DFT results

| Formula | Symmetry | Functional | Bulk modulus B0 [GPa] |
|---|---|---|---|
| Tm3Au3Sb4 | I-43d | DFT-r2SCAN | 91 |